{"compound": "gas-phase dissociative ionization e⁻ + AlMe2I → AlMe2⁺ + I + 2 e⁻", "method": "CCSD(T)//ωB97X-D3(BJ)", "remark": "not checked against measurements", "thermochemical onset at 0 K [eV]": 9.90}
{"compound": "the gas-phase ion-pair formation e⁻ + CuMe → Cu⁺ + CH3⁻ + e⁻", "method": "B2GP-PLYP-D3(BJ)//ωB97X-D3(BJ)", "remark": "not checked against measurements", "thermochemical onset at 0 K [eV]": 10.26}
{"compound": "diamond cubic Si", "space_group": "Fd-3m", "system": "(N(i)–N(Si)) defect complex, charge 0, C2 symmetry, local vibrational mode: the 3rd highest of 4, shared by the defect's N and N", "method": "RPBE at r²SCAN's lattice", "harmonic wavenumber for a supercell of 64 lattice sites with single-k-point sampling [cm-1]": 706}
{"compound": "cubic BP", "space_group": "F-43m", "system": "1/2[110](001) slip, interplanar spacing 1.13 Å at the slip plane", "method": "LDA on r²SCAN geometries", "remark": "not checked against measurements", "unstable stacking fault energy γ_usf with relaxation only normal to the slip plane [mJ/m²]": 5967}
{"compound": "Al(N(CH3)3)(ads) → Al(ads) + N(CH3)3(ads) on Ru(0001)", "method": "optB88-vdW//rev-vdW-DF2", "remark": "the same calculation in rev-vdW-DF2 missed its lab check", "activation energy (E_a) relative to the adsorbed reactant state [eV]": 1.09}
{"compound": "TiN(100) (clean surface)", "system": "Br atom (bonded to Hf, and to Ti of the surface; one of 4 alike) of intact adsorbed HfBr4, coverage 0.86 × 10¹⁴ cm⁻²", "method": "r²SCAN ΔSCF on r²SCAN+rVV10 geometries", "remark": "not checked against measurements", "Br 3d5/2 CLS vs. Hf-bonded Br in gas-phase HfBr4 (WF of the adsorbate-free surface added) [eV]": -3.54, "Br 3d5/2 initial-state shift vs. Hf-bound Br in HfBr4(g), adsorbate-free surface work function added [eV]": -1.49, "screening term in ΔE_B(Br 3d5/2) relative to Hf-bound Br in HfBr4(g), with the adsorbate-free work function φ added to the Fermi-referenced E_B [eV]": -2.05}
{"compound": "hydroxylated (101) face of α-cristobalite SiO2 with 4.9 OH nm⁻² present as single silanols", "system": "band of the Si-O stretch of OH bonded to Hf and Si (mixed with the motion of the slab's own bonds; one mode per cell) at the reacting site after the step O-H* + HfCl4 → O-HfCl3* + HCl, slab model with a cell area of 1.6 nm²", "method": "DFT-PBEsol", "remark": "such values missed their lab check in r2SCAN+rVV10; the product may have lower forms; less sure, as it couples to atoms that were held", "band position (harmonic approximation) [cm-1]": 807}
{"compound": "Ir(111), with a quarter layer of O in fcc hollows (2×2)", "system": "Zn atom (in C2H5Zn; bonded to C, and to 3 Ir of the surface) of reacted ZnEt2 (split into C2H5Zn (on Ir) and C2H5 (on Ir)), coverage 0.98 per nm²", "method": "RPBE ΔSCF on r²SCAN+rVV10 geometries", "remark": "its lab check passed, but had no case like this; its calibration, in a metal, may not carry over; other products may be lower", "Zn 2p3/2 XPS peak position on a Fermi-referenced binding-energy scale calibrated with one measured line [eV]": 1020.93}
{"compound": "Ga(NMe2)3 adsorbed on hydroxylated α-Al2O3(0001), with 15.3 bridging OH per nm²", "system": "undissociated, 0.73 molecules/nm²", "method": "rev-vdW-DF2//r²SCAN+rVV10", "remark": "not checked against measurements; counts from the monomer, though the vapour can be largely dimers", "binding energy to the surface (negative if bound) [eV]": -1.42}
{"compound": "AlN(0001), with NH2 on three in four of the top Al atoms and NH3 on the rest", "system": "(benzene)(1,3-cyclohexadiene)ruthenium adsorbed, 1.00 nm² cell", "method": "transition-state theory on HSE06-D3(BJ)//r²SCAN+rVV10", "remark": "not checked against measurements; the polar slab has an unscreened field", "Arrhenius activation energy for molecular desorption (250 °C) [eV]": 0.56, "log10 of the rate coefficient for molecular desorption in s⁻¹ at 150 °C": 10.6, "log10 of the rate coefficient for molecular desorption in s⁻¹ at 250 °C": 11.9, "log10 of the rate coefficient for molecular desorption in s⁻¹ at 350 °C": 12.7}
{"compound": "loss of Br⁻ from NBr2 on gas-phase electron attachment to leave neutral NBr", "method": "r²SCAN-D4//ωB97X-D3(BJ)", "remark": "not checked against measurements", "thermochemical onset at 0 K [eV]": -1.69}
{"compound": "isolated Te⁰–W⁰ atom pair", "system": "lowest state found, referenced to the free atoms", "method": "scalar-relativistic r²SCAN", "remark": "not checked against measurements; lacks spin-orbit coupling, which matters here", "energy relative to the separated atoms at R = 1.8 Å [eV]": 7.503, "energy relative to the separated atoms at R = 2 Å [eV]": 0.637, "energy relative to the separated atoms at R = 2.2 Å [eV]": -2.240, "energy relative to the separated atoms at R = 2.4 Å [eV]": -3.142}
{"compound": "gas-phase dissociation WO2(OEt)2⁻ → WO2(OEt) + OEt⁻", "method": "ωB97M-V//ωB97X-D3(BJ)", "remark": "not checked against measurements", "dissociation energy at 0 K [eV]": 3.95}
{"compound": "potassium interstitial in amorphous CaMgSi2O6", "system": "charge state 0, averaged over cells", "method": "DFT (r2SCAN)", "remark": "not checked against measurements; a learned potential made the glass; charge or spin leaves the guest in some cells", "barrier to diffuse 10 Å from its lowest-energy site [eV]": 2.39}
{"compound": "amorphous TiO2 with 4.1 OH per nm²", "system": "reaction O-H* + Ru(chd)(CO)3 → O-Ru(CO)3(chd·H)* (Ru(chd)(CO)3 = tricarbonyl(1,3-cyclohexadiene)ruthenium), 1.46 nm² cell, gas at 10 Pa", "method": "transition-state theory on r²SCAN+rVV10", "remark": "this method missed its lab check on sticking probabilities; one patch of a glass that a learned potential made; the product can fall back, so it assumes a further step that takes 1 s", "log10 of the net rate per site in s⁻¹ at 150 °C, ignoring competing reactions": -5.2, "log10 of the net rate per site in s⁻¹ at 250 °C, ignoring competing reactions": -7.2, "log10 of the net rate per site in s⁻¹ at 350 °C, ignoring competing reactions": -8.5, "log10 of the net rate per site in s⁻¹ at 450 °C, ignoring competing reactions": -9.5}
{"compound": "the gas-phase reaction ZnEtCl → ZnCl + Et", "method": "a collision-limit estimate on r²SCAN-D4//PBE0-D3(BJ)", "remark": "not checked against measurements", "log10 of an upper bound on the high-pressure rate constant in s⁻¹ at 200 °C": -10.7, "log10 of an upper bound on the high-pressure rate constant in s⁻¹ at 300 °C": -5.5, "log10 of an upper bound on the high-pressure rate constant in s⁻¹ at 400 °C": -1.9}